Computed values

amorphous indium zinc oxide (In:Zn = 2:1 in atomic ratio) with interstitial hydrogen, realization no. 2 of the 168-atom cell | HSE06 + transition-state theory with r2SCAN prefactors (remark: a learned potential made the glass; the activation energy is too high, to judge by measurements) | log D (base 10, D in cm²/s) for the +1 charge state at 100 °C: -19.0 | log D (base 10, D in cm²/s) for the +1 charge state at 200 °C: -15.1 | log D (base 10, D in cm²/s) for the +1 charge state at 300 °C: -12.6 | log D (base 10, D in cm²/s) for the +1 charge state at 400 °C: -10.8
oxygen vacancy in 2:1:3 amorphous In-Ga-Zn oxide (In:Ga:Zn cation ratio), realization no. 6 of the 162-atom cell | r2SCAN + transition-state theory (remark: a learned potential made the glass; not checked against measurements) | log D (base 10, D in cm²/s) for the +2 charge state at 100 °C: -16.6 | log D (base 10, D in cm²/s) for the +2 charge state at 200 °C: -13.4 | log D (base 10, D in cm²/s) for the +2 charge state at 300 °C: -11.3 | log D (base 10, D in cm²/s) for the +2 charge state at 400 °C: -9.9
low-density a-InGaZnO4 containing one V_O, ρ = 5.24 g cm⁻³, realization no. 6 of the 168-atom cell | DD-PBE0 + transition-state theory with r2SCAN prefactors (remark: a learned potential made the glass; not checked against measurements; corrected for the glass's own relaxation) | trap-limited defect diffusivity at 100 °C as log10(D in cm²/s), E_F at the CBM, trapping in charge state 0: -42.5 | trap-limited defect diffusivity at 200 °C as log10(D in cm²/s), E_F at the CBM, trapping in charge state 0: -33.3 | trap-limited defect diffusivity at 300 °C as log10(D in cm²/s), E_F at the CBM, trapping in charge state 0: -27.3 | trap-limited defect diffusivity at 400 °C as log10(D in cm²/s), E_F at the CBM, trapping in charge state 0: -23.1
interstitial H in amorphous In-Ga-Zn oxide (In:Ga:Zn = 1:1:4), mean over samples | DD-PBE0 + transition-state theory with r2SCAN prefactors (remark: a learned potential made the glass; the activation energy is too high, to judge by measurements) | log D (base 10, D in cm²/s) for the +1 charge state at 100 °C: -17.2 | log D (base 10, D in cm²/s) for the +1 charge state at 200 °C: -13.7 | log D (base 10, D in cm²/s) for the +1 charge state at 300 °C: -11.5 | log D (base 10, D in cm²/s) for the +1 charge state at 400 °C: -10.0
amorphous indium gallium oxide (In:Ga = 1:2 in atomic ratio) with interstitial hydrogen, realization no. 1 of the 180-atom cell | HSE06 + transition-state theory with r2SCAN prefactors (remark: a learned potential made the glass; the activation energy is too high, to judge by measurements) | log D (base 10, D in cm²/s) for the +1 charge state at 100 °C: -20.5 | log D (base 10, D in cm²/s) for the +1 charge state at 200 °C: -16.4 | log D (base 10, D in cm²/s) for the +1 charge state at 300 °C: -13.7 | log D (base 10, D in cm²/s) for the +1 charge state at 400 °C: -11.9
amorphous gallium zinc oxide (Ga:Zn = 1:5 in atomic ratio) with interstitial hydrogen, realization no. 2 of the 150-atom cell | HSE06 (relaxed in HSE06) + transition-state theory with r2SCAN prefactors (remark: a learned potential made the glass; the activation energy is too high, to judge by measurements) | log D (base 10, D in cm²/s) for the +1 charge state at 100 °C: -18.3 | log D (base 10, D in cm²/s) for the +1 charge state at 200 °C: -14.7 | log D (base 10, D in cm²/s) for the +1 charge state at 300 °C: -12.4 | log D (base 10, D in cm²/s) for the +1 charge state at 400 °C: -10.7
V_O defect in amorphous Ga-Zn oxide, Ga/Zn = 5/1, realization no. 7 of the 174-atom cell | HSE06 (relaxed in HSE06) + transition-state theory with r2SCAN prefactors (remark: a learned potential made the glass; not checked against measurements) | trap-limited defect diffusivity at 100 °C as log10(D in cm²/s), E_F at the CBM, trapping in charge state 0: -29.9 | trap-limited defect diffusivity at 200 °C as log10(D in cm²/s), E_F at the CBM, trapping in charge state 0: -23.8 | trap-limited defect diffusivity at 300 °C as log10(D in cm²/s), E_F at the CBM, trapping in charge state 0: -19.8 | trap-limited defect diffusivity at 400 °C as log10(D in cm²/s), E_F at the CBM, trapping in charge state 0: -17.0
O vacancy in a-Ga2O3, realization no. 1 of the 180-atom cell | r2SCAN + transition-state theory (remark: a learned potential made the glass; not checked against measurements) | log D (base 10, D in cm²/s) for the +2 charge state at 100 °C: -27.4 | log D (base 10, D in cm²/s) for the +2 charge state at 200 °C: -21.7 | log D (base 10, D in cm²/s) for the +2 charge state at 300 °C: -17.9 | log D (base 10, D in cm²/s) for the +2 charge state at 400 °C: -15.3
an O vacancy in amorphous In-Ga-Zn oxide (In:Ga:Zn = 1:2:1), 171-atom sample no. 2 | r2SCAN + transition-state theory (remark: a learned potential made the glass; not checked against measurements; corrected for the glass's own relaxation) | trap-limited defect diffusivity at 100 °C as log10(D in cm²/s), E_F at the CBM, trapping in charge state 0: -18.8 | trap-limited defect diffusivity at 200 °C as log10(D in cm²/s), E_F at the CBM, trapping in charge state 0: -15.3 | trap-limited defect diffusivity at 300 °C as log10(D in cm²/s), E_F at the CBM, trapping in charge state 0: -13.1 | trap-limited defect diffusivity at 400 °C as log10(D in cm²/s), E_F at the CBM, trapping in charge state 0: -11.6
interstitial H in amorphous In-Ga-Zn oxide (In:Ga:Zn = 1:3:6), 154-atom sample no. 4 | HISS + transition-state theory with r2SCAN prefactors (remark: a learned potential made the glass; the activation energy is too high, to judge by measurements) | log D (base 10, D in cm²/s) for the +1 charge state at 100 °C: -17.3 | log D (base 10, D in cm²/s) for the +1 charge state at 200 °C: -13.8 | log D (base 10, D in cm²/s) for the +1 charge state at 300 °C: -11.6 | log D (base 10, D in cm²/s) for the +1 charge state at 400 °C: -10.1
an O vacancy in amorphous In-Ga-Zn oxide (In:Ga:Zn = 2:3:1), 174-atom sample no. 2 | HISS + transition-state theory with r2SCAN prefactors (remark: a learned potential made the glass; not checked against measurements; the highest saddle's energy is only estimated; corrected for the glass's own relaxation) | trap-limited defect diffusivity at 100 °C as log10(D in cm²/s), E_F at the CBM, trapping in charge state 0: -31.8 | trap-limited defect diffusivity at 200 °C as log10(D in cm²/s), E_F at the CBM, trapping in charge state 0: -25.3 | trap-limited defect diffusivity at 300 °C as log10(D in cm²/s), E_F at the CBM, trapping in charge state 0: -21.1 | trap-limited defect diffusivity at 400 °C as log10(D in cm²/s), E_F at the CBM, trapping in charge state 0: -18.1
H_i in a-In-Ga-Zn-O (In:Ga:Zn = 10:1:1), mean over samples | HISS + transition-state theory with r2SCAN prefactors (remark: a learned potential made the glass; the activation energy is too high, to judge by measurements) | trap-limited defect diffusivity at 100 °C as log10(D in cm²/s), E_F at the CBM, trapping in charge state -1: -22.6 | trap-limited defect diffusivity at 200 °C as log10(D in cm²/s), E_F at the CBM, trapping in charge state -1: -17.9 | trap-limited defect diffusivity at 300 °C as log10(D in cm²/s), E_F at the CBM, trapping in charge state -1: -14.9 | trap-limited defect diffusivity at 400 °C as log10(D in cm²/s), E_F at the CBM, trapping in charge state -1: -12.8
oxygen vacancy in 1:4:1 amorphous In-Ga-Zn oxide (In:Ga:Zn cation ratio), realization no. 1 of the 174-atom cell | DD-PBE0 + transition-state theory with r2SCAN prefactors (remark: a learned potential made the glass; not checked against measurements; corrected for the glass's own relaxation; a lower path may be missing) | log D (base 10, D in cm²/s) for the +2 charge state at 100 °C: -33.8 | log D (base 10, D in cm²/s) for the +2 charge state at 200 °C: -27.3 | log D (base 10, D in cm²/s) for the +2 charge state at 300 °C: -23.0 | log D (base 10, D in cm²/s) for the +2 charge state at 400 °C: -20.1
H_i in a-In-Ga-Zn-O (In:Ga:Zn = 5:1:3), realization no. 4 of the 168-atom cell | HISS + transition-state theory with r2SCAN prefactors (remark: a learned potential made the glass; the activation energy is too high, to judge by measurements) | log D (base 10, D in cm²/s) for the +1 charge state at 100 °C: -20.8 | log D (base 10, D in cm²/s) for the +1 charge state at 200 °C: -16.8 | log D (base 10, D in cm²/s) for the +1 charge state at 300 °C: -14.3 | log D (base 10, D in cm²/s) for the +1 charge state at 400 °C: -12.4
amorphous indium gallium oxide (In:Ga = 1:5 in atomic ratio) with interstitial hydrogen, realization no. 3 of the 180-atom cell | DD-PBE0 + transition-state theory with r2SCAN prefactors (remark: a learned potential made the glass; the activation energy is too high, to judge by measurements; the highest saddle's energy is only estimated) | log D (base 10, D in cm²/s) for the +1 charge state at 100 °C: -23.2 | log D (base 10, D in cm²/s) for the +1 charge state at 200 °C: -18.4 | log D (base 10, D in cm²/s) for the +1 charge state at 300 °C: -15.2 | log D (base 10, D in cm²/s) for the +1 charge state at 400 °C: -13.0
H_i in a-In-Ga-Zn-O (In:Ga:Zn = 2:1:2), realization no. 7 of the 161-atom cell | r2SCAN + transition-state theory (remark: a learned potential made the glass; the activation energy is too high, to judge by measurements) | log D (base 10, D in cm²/s) for the +1 charge state at 100 °C: -17.7 | log D (base 10, D in cm²/s) for the +1 charge state at 200 °C: -14.2 | log D (base 10, D in cm²/s) for the +1 charge state at 300 °C: -12.0 | log D (base 10, D in cm²/s) for the +1 charge state at 400 °C: -10.4
amorphous indium zinc oxide (In:Zn = 1:1 in atomic ratio) with interstitial hydrogen, realization no. 7 of the 162-atom cell | HSE06 (relaxed in HSE06) + transition-state theory with r2SCAN prefactors (remark: a learned potential made the glass; the activation energy is too high, to judge by measurements) | log D (base 10, D in cm²/s) for the +1 charge state at 100 °C: -17.0 | log D (base 10, D in cm²/s) for the +1 charge state at 200 °C: -13.8 | log D (base 10, D in cm²/s) for the +1 charge state at 300 °C: -11.6 | log D (base 10, D in cm²/s) for the +1 charge state at 400 °C: -10.1
oxygen vacancy in 1:1:2 amorphous In-Ga-Zn oxide (In:Ga:Zn cation ratio), realization no. 1 of the 162-atom cell | DD-PBE0 + transition-state theory with r2SCAN prefactors (remark: a learned potential made the glass; not checked against measurements; corrected for the glass's own relaxation) | log D (base 10, D in cm²/s) for the +2 charge state at 100 °C: -18.5 | log D (base 10, D in cm²/s) for the +2 charge state at 200 °C: -15.0 | log D (base 10, D in cm²/s) for the +2 charge state at 300 °C: -12.8 | log D (base 10, D in cm²/s) for the +2 charge state at 400 °C: -11.3
amorphous gallium zinc oxide (Ga:Zn = 1:2 in atomic ratio) with interstitial hydrogen, realization no. 1 of the 156-atom cell | r2SCAN + transition-state theory (remark: a learned potential made the glass; the activation energy is too high, to judge by measurements) | log D (base 10, D in cm²/s) for the +1 charge state at 100 °C: -17.6 | log D (base 10, D in cm²/s) for the +1 charge state at 200 °C: -14.4 | log D (base 10, D in cm²/s) for the +1 charge state at 300 °C: -12.2 | log D (base 10, D in cm²/s) for the +1 charge state at 400 °C: -10.8
H_i in a-In-Ga-Zn-O (In:Ga:Zn = 3:1:2), realization no. 6 of the 168-atom cell | HSE06 (relaxed in HSE06) + transition-state theory with r2SCAN prefactors (remark: a learned potential made the glass; the activation energy is too high, to judge by measurements; the highest saddle's energy is only estimated; corrected for the glass's own relaxation) | log D (base 10, D in cm²/s) for the +1 charge state at 100 °C: -16.7 | log D (base 10, D in cm²/s) for the +1 charge state at 200 °C: -13.6 | log D (base 10, D in cm²/s) for the +1 charge state at 300 °C: -11.6 | log D (base 10, D in cm²/s) for the +1 charge state at 400 °C: -10.2
oxygen vacancy in 1:3:2 amorphous In-Ga-Zn oxide (In:Ga:Zn cation ratio), realization no. 2 of the 168-atom cell | DD-PBE0 + transition-state theory with r2SCAN prefactors (remark: a learned potential made the glass; not checked against measurements) | log D (base 10, D in cm²/s) for the +2 charge state at 100 °C: -28.4 | log D (base 10, D in cm²/s) for the +2 charge state at 200 °C: -22.5 | log D (base 10, D in cm²/s) for the +2 charge state at 300 °C: -18.6 | log D (base 10, D in cm²/s) for the +2 charge state at 400 °C: -16.0
V_O defect in amorphous Ga-Zn oxide, Ga/Zn = 2/1, realization no. 5 of the 168-atom cell | HISS + transition-state theory with r2SCAN prefactors (remark: a learned potential made the glass; not checked against measurements; a lower path may be missing) | trap-limited defect diffusivity at 100 °C as log10(D in cm²/s), E_F at the CBM, trapping in charge state 0: -36.4 | trap-limited defect diffusivity at 200 °C as log10(D in cm²/s), E_F at the CBM, trapping in charge state 0: -28.9 | trap-limited defect diffusivity at 300 °C as log10(D in cm²/s), E_F at the CBM, trapping in charge state 0: -24.1 | trap-limited defect diffusivity at 400 °C as log10(D in cm²/s), E_F at the CBM, trapping in charge state 0: -20.7
H_i in a-In-Ga-Zn-O (In:Ga:Zn = 2:2:1), realization no. 3 of the 168-atom cell | HSE06 + transition-state theory with r2SCAN prefactors (remark: a learned potential made the glass; the activation energy is too high, to judge by measurements) | trap-limited defect diffusivity at 300 °C as log10(D in cm²/s), E_F at the CBM, trapping in charge state -1: -12.6 | trap-limited defect diffusivity at 400 °C as log10(D in cm²/s), E_F at the CBM, trapping in charge state -1: -11.0
oxygen vacancy in 3:1:1 amorphous In-Ga-Zn oxide (In:Ga:Zn cation ratio), realization no. 7 of the 168-atom cell | HSE06 + transition-state theory with r2SCAN prefactors (remark: a learned potential made the glass; not checked against measurements; the highest saddle's energy is only estimated; corrected for the glass's own relaxation) | log D (base 10, D in cm²/s) for the +2 charge state at 100 °C: -12.8 | log D (base 10, D in cm²/s) for the +2 charge state at 200 °C: -10.5 | log D (base 10, D in cm²/s) for the +2 charge state at 300 °C: -9.0 | log D (base 10, D in cm²/s) for the +2 charge state at 400 °C: -8.0